[PBEsol] cubic hafnium oxysulfide (P2₁3, no. 198), +1.5% biaxial strain in the (001) plane, other dimensions held: mean nearest-neighbour distance = 2.234 Å, minimum first-shell distance around Hf = 2.072 Å, longest Hf–X distance (X = first-shell neighbor) = 2.080 Å
[PBE+D3(BJ)] tetragonal LuScO₂Br₂ (P4mm, no. 99), -3.6% biaxial strain in the (001) plane, other dimensions held: mean nearest-neighbour distance = 2.382 Å, minimum first-shell distance around Sc = 2.059 Å, longest Sc–X distance (X = first-shell neighbor) = 2.059 Å
[rev-vdW-DF2] trigonal SnSeTe (P3m1, no. 156), on the lattice of PtSeTe: mean nearest-neighbour distance = 2.761 Å, ⟨dNN⟩ (Sn site, 6-fold coordination) = 2.780 Å
[PBEsol] Co3Pt2 (C2/m), on the lattice of Co3Ni2: mean nearest-neighbour distance = 2.374 Å, ⟨dNN⟩ (Pt site, 12-fold coordination) = 2.458 Å
[LDA] hexagonal La₂NF₂Br (P6̄m2, no. 187), on the lattice of Y2NF2Br: mean nearest-neighbour distance = 2.344 Å, average distance from the La site to the atoms in its nearest-neighbour shell = 2.268 Å
[PBE+D3(BJ)] WPtS4 (P-6m2), +2% biaxial strain in the (0001) plane, other dimensions held: mean nearest-neighbour distance = 2.431 Å, minimum first-shell distance around W = 2.445 Å, longest W–X distance (X = first-shell neighbor) = 2.445 Å
[PBE] Gd3CSb (Pm-3m), +2.25% shear strain between [110] and [001]: mean nearest-neighbour distance = 2.664 Å, minimum first-shell distance around Sb = 3.459 Å, longest Sb–X distance (X = first-shell neighbor) = 3.514 Å
[rev-vdW-DF2] trigonal MoVTe₂Se₂ (P3m1, no. 156), +1.5% biaxial strain in the (0001) plane, other dimensions held: mean nearest-neighbour distance = 2.598 Å, minimum first-shell distance around Mo = 2.569 Å, longest Mo–X distance (X = first-shell neighbor) = 2.735 Å
[PBE] hexagonal SrHgPbSe₃ (P6̄, no. 174), on the lattice of CaHgPbSe3: mean nearest-neighbour distance = 2.855 Å, ⟨dNN⟩ (Sr site, 6-fold coordination) = 3.094 Å
[PBEsol] trigonal In₃GaAl₂As₆ (P3m1, no. 156), on the lattice of In3GaAl2P6: mean nearest-neighbour distance = 2.433 Å, ⟨dNN⟩ (As site, 4-fold coordination) = 2.458 Å
[PBEsol] orthorhombic Zn₄S₂SeTe (Pmm2, no. 25), -3% biaxial strain in the (010) plane, other dimensions held: mean nearest-neighbour distance = 2.352 Å, minimum first-shell distance around Se = 2.388 Å, longest Se–X distance (X = first-shell neighbor) = 2.400 Å
[PBEsol] trigonal Na₂PO₈Br (P3, no. 143), on the lattice of Na2PO8Cl: mean nearest-neighbour distance = 1.685 Å
[PBE] Zr3GeO8 (I-42m), +2% uniaxial strain along [110], other dimensions held: mean nearest-neighbour distance = 1.969 Å, minimum first-shell distance around O = 1.799 Å, longest O–X distance (X = first-shell neighbor) = 2.212 Å
[PBEsol] tetragonal barium ditelluride (I4/mcm, no. 140), +2% biaxial strain in the (001) plane, other dimensions held: mean nearest-neighbour distance = 3.068 Å, minimum first-shell distance around Te = 2.814 Å, longest Te–X distance (X = first-shell neighbor) = 2.814 Å
[PBEsol] CaCu5-type SrCu5 (P6/mmm), -3% biaxial strain in the (0001) plane, other dimensions held: mean nearest-neighbour distance = 2.527 Å, minimum first-shell distance around Sr = 2.902 Å, longest Sr–X distance (X = first-shell neighbor) = 3.197 Å
[PBE] VReS₄, 2D sheet: mean nearest-neighbour distance = 2.355 Å, thickness d from the bottommost to the topmost atom = 3.055 Å, a-axis lattice constant = 3.126 Å, b-axis length = 5.430 Å, ⟨dNN⟩ (V site, 6-fold coordination) = 2.353 Å
[r2SCAN] tetragonal platinum(II) sulfide (P4₂/mmc, no. 131), +1.8% shear strain between [110] and [001]: mean nearest-neighbour distance = 2.320 Å, minimum first-shell distance around Pt = 2.320 Å, longest Pt–X distance (X = first-shell neighbor) = 2.324 Å
[PBEsol] SnO2, sheet, +2% uniaxial strain in its plane, at right angles to a shortest lattice vector: mean nearest-neighbour distance = 2.093 Å, thickness d from the bottommost to the topmost atom = 1.986 Å, minimum first-shell distance around Sn = 2.093 Å, longest Sn–X distance (X = first-shell neighbor) = 2.122 Å, in-plane lateral strain = -0.530 %
[rev-vdW-DF2] β-tin selenide (Cmcm, no. 63), +1.6% biaxial strain in the (010) plane, other dimensions held: mean nearest-neighbour distance = 2.731 Å, minimum first-shell distance around Sn = 2.731 Å, longest Sn–X distance (X = first-shell neighbor) = 3.070 Å
[PBEsol] Ga3AlAs4 (Cm), +1% biaxial strain in the (001) plane, other dimensions held: mean nearest-neighbour distance = 2.464 Å, minimum first-shell distance around Ga = 2.462 Å, longest Ga–X distance (X = first-shell neighbor) = 2.472 Å
[PBE] GeSnSe4, sheet, +0.8% biaxial strain in its plane: mean nearest-neighbour distance = 2.637 Å, thickness d from the bottommost to the topmost atom = 3.123 Å, minimum first-shell distance around Sn = 2.728 Å, longest Sn–X distance (X = first-shell neighbor) = 2.738 Å
[PBEsol] monoclinic zirconium titanate (Pc, no. 7), on the lattice of HfZrO4: mean nearest-neighbour distance = 1.920 Å, ⟨dNN⟩ (Ti site, 7-fold coordination) = 2.154 Å
[PBE] trigonal Cs₂RbGe₃I₉ (P3̄m1, no. 164), on the lattice of Cs2RbSn3I9: mean nearest-neighbour distance = 3.393 Å, ⟨dNN⟩ (Ge site, 6-fold coordination) = 3.138 Å
[LDA] rhombohedral In₄NAs₃ (R3m, no. 160), +2.4% biaxial strain in the (10-10) plane, other dimensions held: mean nearest-neighbour distance = 2.452 Å, minimum first-shell distance around N = 2.156 Å, longest N–X distance (X = first-shell neighbor) = 2.463 Å